## PtMn3 (R-3m, No. 166)
DFT-r2SCAN results
density of states within about 0.4 eV of the Fermi level: 0.842 states/eV per atom
spin polarisation near the Fermi level: -9.51 %
largest spin moment on one atom: 3.463 μB
experiment: PtMn3 (cubic, Pm-3m): ordered moment 3 μB (for Mn, 77 K)